Computed values

Within WC, NaAg2InCl6 [R3] (-4.5% biaxial strain in the (0001) plane, other dimensions held) is found to have an energy relative to the unstrained cell of 31.36 meV/atom and a mean in-plane stress, positive in tension of -5.197 GPa. Within DFT (r2SCAN), cristobalite-type PNO [I2₁2₁2₁, no. 24] (-3% (010) biaxial strain, out-of-plane dimension fixed) is found to have an energy relative to the unstrained cell of 16.20 meV/atom and a mean in-plane stress, positive in tension of -6.678 GPa. RbKAuAs [P21/m] (-0.75% biaxial strain in the (010) plane) was studied in DFT-PBEsol, where its energy relative to the unstrained cell equals 0.498 meV/atom and its mean in-plane stress, positive in tension equals -0.346 GPa. Pd₂Ti [I4/mmm, no. 139] (uniaxial strain ε = -1% along [001]) was studied in PET-MAD-S 1.6 (machine-learned potential), where its energy relative to the unstrained cell equals 0.717 meV/atom and its uniaxial stress, positive in tension equals -1.503 GPa. Within rVV10, BiSbOS₂ [P4/nmm, no. 129] (+3% (001) biaxial strain, out-of-plane dimension fixed) is found to have an energy relative to the unstrained cell of 22.39 meV/atom and a mean in-plane stress, positive in tension of 5.074 GPa. Within DFT-PBEsol, InAlPAs [Pmm2] (+2% biaxial strain in the (001) plane) is found to have an energy relative to the unstrained cell of 5.509 meV/atom and a mean in-plane stress, positive in tension of 1.822 GPa. body-centered cubic molybdenum (+1.6% (110) biaxial strain, out-of-plane dimension fixed) was studied in MEAM (force field), where its energy relative to the unstrained cell equals 14.60 meV/atom and its mean in-plane stress, positive in tension equals 9.020 GPa. Within DFT (r2SCAN), Ba₅P₄ [Cmce, no. 64] ((001) biaxial strain, ε = +3%) is found to have an energy relative to the unstrained cell of 13.94 meV/atom and a mean in-plane stress, positive in tension of 2.166 GPa. Within BLYP, sodium yttrium oxide [P6₃/mmc, no. 194] (uniaxial strain ε = +2% along [11-20]) is found to have an energy relative to the unstrained cell of 3.089 meV/atom and a uniaxial stress, positive in tension of 3.579 GPa. CaNa₂GeCl₆ [R3, no. 146] (-2.25% (0001) biaxial strain, out-of-plane dimension fixed) was studied in DFT (r2SCAN), where its energy relative to the unstrained cell equals 5.485 meV/atom and its mean in-plane stress, positive in tension equals -1.597 GPa. Ti2AgAl3 [Cmmm] (+1.5% biaxial strain in the (010) plane, other dimensions held) was studied in PET-OMat-S (machine-learned potential), where its energy relative to the unstrained cell equals 5.239 meV/atom and its mean in-plane stress, positive in tension equals 3.300 GPa. Within PET-MAD-S 1.6 (machine-learned potential), In₃Ru [P4₂/mnm, no. 136] (applied [001]–[110] shear of +2.4%) is found to have an energy relative to the unstrained cell of 2.937 meV/atom and a shear stress of 1.726 GPa.